DFT results

HSE06 + Boltzmann transport with a constant mean free path predicts that Lu5NiPb3 (P63/mcm) (r2SCAN structure) (remark: the same calculation in r2SCAN missed its lab check) has an ordinary R$_H$ at 295 K (H ∥ a, low-field limit, negative if electron-like) of -6.63 ×10⁻¹⁰ m³/C, an ordinary weak-field Hall coefficient at 295 K with the field along the c axis (negative for electron-like carriers) of -5.26 ×10⁻¹⁰ m³/C and an orientation-averaged normal Hall coefficient at 295 K (low field, negative for n-type conduction) of -6.18 ×10⁻¹⁰ m³/C.

r2SCAN + SOC + Boltzmann transport with a constant mean free path gives AgPd$_2$Ca$_2$ (Immm, orthorhombic) (r2SCAN structure, axes a < b < c) (remark: the same calculation in r2SCAN missed its lab check) an ordinary R$_H$ at 295 K (H ∥ a, low-field limit, negative if electron-like) of -2.94 ×10⁻¹⁰ m³/C, an ordinary Hall effect (OHE) coefficient in a weak b-axis magnetic field at 295 K (negative for electrons) of -4.60 ×10⁻¹⁰ m³/C, an ordinary weak-field Hall coefficient at 295 K with the field along the c axis (negative for electron-like carriers) of -2.00 ×10⁻¹⁰ m³/C and an orientation-averaged normal Hall coefficient at 295 K (low field, negative for n-type conduction) of -3.18 ×10⁻¹⁰ m³/C.

HSE06 + Boltzmann transport with a constant relaxation time predicts that CdTi$_2$ (I4/mmm, tetragonal) (r2SCAN structure) (remark: the same calculation in r2SCAN missed its lab check on Hall coefficients for a constant mean free path; a component's sign depends on the scattering that is assumed) has an ordinary R$_H$ at 295 K (H ∥ a, low-field limit, negative if electron-like) of 13.0 ×10⁻¹⁰ m³/C, an ordinary weak-field Hall coefficient at 295 K with the field along the c axis (negative for electron-like carriers) of 2.58 ×10⁻¹⁰ m³/C and an orientation-averaged normal Hall coefficient at 295 K (low field, negative for n-type conduction) of 9.55 ×10⁻¹⁰ m³/C.

r2SCAN + Boltzmann transport with a constant mean free path gives BaCu2Ga (R-3m) (r2SCAN structure) (remark: this method missed its lab check; so anisotropic that a polycrystal's value can lie far from the mean) an ordinary R$_H$ at 295 K (H ∥ a, low-field limit, negative if electron-like) of 0.509 ×10⁻¹⁰ m³/C, an ordinary weak-field Hall coefficient at 295 K with the field along the c axis (negative for electron-like carriers) of 3.78 ×10⁻¹⁰ m³/C and an orientation-averaged normal Hall coefficient at 295 K (low field, negative for n-type conduction) of 1.60 ×10⁻¹⁰ m³/C.

PBEsol + Boltzmann transport with a constant relaxation time gives InTiNi$_2$ (Fm-3m, cubic) (r2SCAN structure) (remark: the same calculation in r2SCAN missed its lab check on Hall coefficients for a constant mean free path; the lattice has imaginary phonons at 295 K in one or more functionals; the mean Hall coefficient's sign depends on the scattering that is assumed) a low-field ordinary Hall constant at 295 K (positive if hole-like) of 0.356 ×10⁻¹⁰ m³/C.

r2SCAN + SOC + Boltzmann transport with a constant relaxation time predicts that Nb$_2$LaRb$_2$O$_7$ (Cmcm, orthorhombic) (r2SCAN structure, axes c < b < a) (remark: the same calculation in r2SCAN missed its lab check on Hall coefficients for a constant mean free path; the mean Hall coefficient's sign depends on the scattering that is assumed; may not be converged; so anisotropic that a polycrystal's value can lie far from the mean; numerically unsure, as it hardly conducts in one direction) has an ordinary R$_H$ at 295 K (H ∥ a, low-field limit, negative if electron-like) of -11.4 ×10⁻¹⁰ m³/C, an ordinary Hall effect (OHE) coefficient in a weak b-axis magnetic field at 295 K (negative for electrons) of -8.44 ×10⁻¹⁰ m³/C, an ordinary weak-field Hall coefficient at 295 K with the field along the c axis (negative for electron-like carriers) of -37.0 ×10⁻¹⁰ m³/C and an orientation-averaged normal Hall coefficient at 295 K (low field, negative for n-type conduction) of -18.9 ×10⁻¹⁰ m³/C.

LAK + Boltzmann transport with a constant mean free path predicts that RhZrP (Pnma, orthorhombic) (r2SCAN structure, axes b < a < c) (remark: the same calculation in r2SCAN missed its lab check; its Fermi surface is small, so slight doping could change this greatly; the mean Hall coefficient's sign depends on the scattering that is assumed) has an ordinary R$_H$ at 295 K (H ∥ a, low-field limit, negative if electron-like) of 17.9 ×10⁻¹⁰ m³/C, an ordinary Hall effect (OHE) coefficient in a weak b-axis magnetic field at 295 K (negative for electrons) of 19.3 ×10⁻¹⁰ m³/C, an ordinary weak-field Hall coefficient at 295 K with the field along the c axis (negative for electron-like carriers) of 116 ×10⁻¹⁰ m³/C and an orientation-averaged normal Hall coefficient at 295 K (low field, negative for n-type conduction) of 51.0 ×10⁻¹⁰ m³/C.

PBEsol + Boltzmann transport with a constant relaxation time predicts that Sn$_8$Ba$_3$Li$_4$ (C2/m, monoclinic) (r2SCAN structure, axes b < c < a) (remark: the same calculation in r2SCAN missed its lab check on Hall coefficients for a constant mean free path; a component's sign depends on the scattering that is assumed; so anisotropic that a polycrystal's value can lie far from the mean) has an orientation-averaged normal Hall coefficient at 295 K (low field, negative for n-type conduction) of -10.3 ×10⁻¹⁰ m³/C.

PBEsol + Boltzmann transport with a constant mean free path predicts that AlB2-type Ga$_2$Ca (P6/mmm, hexagonal) (r2SCAN structure) (remark: the same calculation in r2SCAN missed its lab check; the lattice has imaginary phonons at 295 K in one or more functionals; a component's sign depends on the scattering that is assumed) has an ordinary R$_H$ at 295 K (H ∥ a, low-field limit, negative if electron-like) of 0.019 ×10⁻¹⁰ m³/C, an ordinary weak-field Hall coefficient at 295 K with the field along the c axis (negative for electron-like carriers) of 8.28 ×10⁻¹⁰ m³/C and an orientation-averaged normal Hall coefficient at 295 K (low field, negative for n-type conduction) of 2.77 ×10⁻¹⁰ m³/C.

PBEsol + Boltzmann transport with a constant mean free path gives TiAs2-type HfSb$_2$ (r2SCAN structure, axes c < a < b) (remark: the same calculation in r2SCAN missed its lab check; the mean Hall coefficient's sign depends on the scattering that is assumed; so anisotropic that a polycrystal's value can lie far from the mean) an ordinary R$_H$ at 295 K (H ∥ a, low-field limit, negative if electron-like) of 39.8 ×10⁻¹⁰ m³/C, an ordinary Hall effect (OHE) coefficient in a weak b-axis magnetic field at 295 K (negative for electrons) of 22.9 ×10⁻¹⁰ m³/C, an ordinary weak-field Hall coefficient at 295 K with the field along the c axis (negative for electron-like carriers) of -19.1 ×10⁻¹⁰ m³/C and an orientation-averaged normal Hall coefficient at 295 K (low field, negative for n-type conduction) of 14.5 ×10⁻¹⁰ m³/C.

HSE06 + Boltzmann transport with a constant relaxation time predicts that Al$_3$Pd$_5$ (Pbam, orthorhombic) (r2SCAN structure, axes c < a < b) (remark: the same calculation in r2SCAN missed its lab check on Hall coefficients for a constant mean free path; a component's sign depends on the scattering that is assumed) has an ordinary R$_H$ at 295 K (H ∥ a, low-field limit, negative if electron-like) of -0.177 ×10⁻¹⁰ m³/C, an ordinary Hall effect (OHE) coefficient in a weak b-axis magnetic field at 295 K (negative for electrons) of -0.700 ×10⁻¹⁰ m³/C, an ordinary weak-field Hall coefficient at 295 K with the field along the c axis (negative for electron-like carriers) of -3.35 ×10⁻¹⁰ m³/C and an orientation-averaged normal Hall coefficient at 295 K (low field, negative for n-type conduction) of -1.41 ×10⁻¹⁰ m³/C.

HSE06 + Boltzmann transport with a constant mean free path predicts that Ni3In2S2 (R-3m) (r2SCAN structure) (remark: the same calculation in r2SCAN missed its lab check; so anisotropic that a polycrystal's value can lie far from the mean) has an ordinary R$_H$ at 295 K (H ∥ a, low-field limit, negative if electron-like) of -2.74 ×10⁻¹⁰ m³/C, an ordinary weak-field Hall coefficient at 295 K with the field along the c axis (negative for electron-like carriers) of 3.70 ×10⁻¹⁰ m³/C and an orientation-averaged normal Hall coefficient at 295 K (low field, negative for n-type conduction) of -0.594 ×10⁻¹⁰ m³/C.

HSE06 + Boltzmann transport with a constant mean free path gives CdRuLa$_4$ (F-43m, cubic) (r2SCAN structure) (remark: the same calculation in r2SCAN missed its lab check) a low-field ordinary Hall constant at 295 K (positive if hole-like) of 4.18 ×10⁻¹⁰ m³/C.

r2SCAN + Boltzmann transport with a constant mean free path predicts that Sr2Pt2In (C2/c) (r2SCAN structure, axes b < c < a) (remark: this method missed its lab check; a component's sign depends on the scattering that is assumed; the bands' parts of the mean Hall coefficient nearly cancel, so unequal scattering could change even its sign) has an orientation-averaged normal Hall coefficient at 295 K (low field, negative for n-type conduction) of -1.95 ×10⁻¹⁰ m³/C.

HSE06 + Boltzmann transport with a constant mean free path gives GaCu$_2$Sr (R-3m, rhombohedral) (r2SCAN structure) (remark: the same calculation in r2SCAN missed its lab check; the mean Hall coefficient's sign depends on the scattering that is assumed; so anisotropic that a polycrystal's value can lie far from the mean) an ordinary R$_H$ at 295 K (H ∥ a, low-field limit, negative if electron-like) of -0.809 ×10⁻¹⁰ m³/C, an ordinary weak-field Hall coefficient at 295 K with the field along the c axis (negative for electron-like carriers) of 2.09 ×10⁻¹⁰ m³/C and an orientation-averaged normal Hall coefficient at 295 K (low field, negative for n-type conduction) of 0.156 ×10⁻¹⁰ m³/C.

PBEsol + Boltzmann transport with electron-phonon scattering gives beta-La (remark: the same calculation in r2SCAN missed its lab check on Hall coefficients for a constant mean free path; the structure isn't fully relaxed; the lattice has imaginary phonons at 295 K in one or more functionals; the mean free path is too short for Boltzmann transport to be reliable; the phonons aren't converged) a low-field ordinary Hall constant at 295 K (positive if hole-like) of -0.863 ×10⁻¹⁰ m³/C and a μ$_{Hall}$ (T = 295 K, e-ph scattering only) of 0.90 cm² V⁻¹ s⁻¹.

r2SCAN + Boltzmann transport with a constant relaxation time gives Pd5InAs (P4/mmm) (r2SCAN structure) (remark: this method missed its lab check on Hall coefficients for a constant mean free path; a component's sign depends on the scattering that is assumed) an ordinary R$_H$ at 295 K (H ∥ a, low-field limit, negative if electron-like) of 2.42 ×10⁻¹⁰ m³/C, an ordinary weak-field Hall coefficient at 295 K with the field along the c axis (negative for electron-like carriers) of 4.27 ×10⁻¹⁰ m³/C and an orientation-averaged normal Hall coefficient at 295 K (low field, negative for n-type conduction) of 3.04 ×10⁻¹⁰ m³/C.

PBEsol + Boltzmann transport with a constant relaxation time gives PtCd (P4/mmm) (r2SCAN structure) (remark: the same calculation in r2SCAN missed its lab check on Hall coefficients for a constant mean free path; the mean Hall coefficient's sign depends on the scattering that is assumed) an ordinary R$_H$ at 295 K (H ∥ a, low-field limit, negative if electron-like) of -0.383 ×10⁻¹⁰ m³/C, an ordinary weak-field Hall coefficient at 295 K with the field along the c axis (negative for electron-like carriers) of 1.35 ×10⁻¹⁰ m³/C and an orientation-averaged normal Hall coefficient at 295 K (low field, negative for n-type conduction) of 0.195 ×10⁻¹⁰ m³/C.

RPBE + Boltzmann transport with electron-phonon scattering predicts that ordered PtCd$_{0.5}$Zn$_{0.5}$ (P4/mmm, tetragonal) (remark: the same calculation in r2SCAN missed its lab check on Hall coefficients for a constant mean free path) has an ordinary R$_H$ at 295 K (H ∥ a, low-field limit, negative if electron-like) of 0.018 ×10⁻¹⁰ m³/C, an ordinary weak-field Hall coefficient at 295 K with the field along the c axis (negative for electron-like carriers) of 1.43 ×10⁻¹⁰ m³/C, an orientation-averaged normal Hall coefficient at 295 K (low field, negative for n-type conduction) of 0.490 ×10⁻¹⁰ m³/C and a Hall mobility μ$_H$ limited by electron-phonon scattering (T = 295 K, from orientationally averaged quantities) of 12 cm² V⁻¹ s⁻¹.

LAK + Boltzmann transport with a constant mean free path gives Heusler Zn$_2$AuAg (r2SCAN structure) (remark: the same calculation in r2SCAN missed its lab check) a low-field ordinary Hall constant at 295 K (positive if hole-like) of 0.530 ×10⁻¹⁰ m³/C.

RPBE + Boltzmann transport with electron-phonon scattering gives β-MoB (axes c < a < b) (remark: the same calculation in r2SCAN missed its lab check on Hall coefficients for a constant mean free path) an ordinary R$_H$ at 295 K (H ∥ a, low-field limit, negative if electron-like) of -0.734 ×10⁻¹⁰ m³/C, an ordinary Hall effect (OHE) coefficient in a weak b-axis magnetic field at 295 K (negative for electrons) of -0.800 ×10⁻¹⁰ m³/C, an ordinary weak-field Hall coefficient at 295 K with the field along the c axis (negative for electron-like carriers) of -1.90 ×10⁻¹⁰ m³/C, an orientation-averaged normal Hall coefficient at 295 K (low field, negative for n-type conduction) of -1.15 ×10⁻¹⁰ m³/C and a Hall mobility μ$_H$ limited by electron-phonon scattering (T = 295 K, from orientationally averaged quantities) of 8.2 cm² V⁻¹ s⁻¹.

PBEsol + Boltzmann transport with a constant mean free path gives GaMgLa (P-62m, hexagonal) (r2SCAN structure) (remark: the same calculation in r2SCAN missed its lab check; so anisotropic that a polycrystal's value can lie far from the mean) an ordinary R$_H$ at 295 K (H ∥ a, low-field limit, negative if electron-like) of -60.6 ×10⁻¹⁰ m³/C, an ordinary weak-field Hall coefficient at 295 K with the field along the c axis (negative for electron-like carriers) of 35.7 ×10⁻¹⁰ m³/C and an orientation-averaged normal Hall coefficient at 295 K (low field, negative for n-type conduction) of -28.5 ×10⁻¹⁰ m³/C.

r2SCAN + Boltzmann transport with a constant relaxation time predicts that Bi$_2$Tl (P6/mmm, hexagonal) (r2SCAN structure) (remark: this method missed its lab check on Hall coefficients for a constant mean free path; without dispersion, so weakly bound layers or chains may lie too far apart; the lattice has imaginary phonons at 295 K in one or more functionals; a component's sign depends on the scattering that is assumed) has an ordinary R$_H$ at 295 K (H ∥ a, low-field limit, negative if electron-like) of 0.090 ×10⁻¹⁰ m³/C, an ordinary weak-field Hall coefficient at 295 K with the field along the c axis (negative for electron-like carriers) of -2.70 ×10⁻¹⁰ m³/C and an orientation-averaged normal Hall coefficient at 295 K (low field, negative for n-type conduction) of -0.839 ×10⁻¹⁰ m³/C.

LAK + Boltzmann transport with a constant mean free path predicts that AuYSi (P6$_3$/mmc, hexagonal) (r2SCAN structure) (remark: the same calculation in r2SCAN missed its lab check; the mean Hall coefficient's sign depends on the scattering that is assumed) has an ordinary R$_H$ at 295 K (H ∥ a, low-field limit, negative if electron-like) of -6.56 ×10⁻¹⁰ m³/C, an ordinary weak-field Hall coefficient at 295 K with the field along the c axis (negative for electron-like carriers) of 2.33 ×10⁻¹⁰ m³/C and an orientation-averaged normal Hall coefficient at 295 K (low field, negative for n-type conduction) of -3.60 ×10⁻¹⁰ m³/C.